[rev-vdW-DF2] reaction Cu(acac)2* → Cu(acac)* + acac* on Al/Cu-terminated η2-CuAl(001) (axes b < c < a), acac: acetylacetonate (remark: it probably has a faster way to split): TS Cu···O distance (bond cleavage) = 2.88 Å, magnitude of the TS imaginary frequency with the slab atoms held fixed = 45 1/cm, net adsorbate charge at the transition state from Bader analysis = -1.84 e, zero-point energy correction to the forward activation energy = 0.01 eV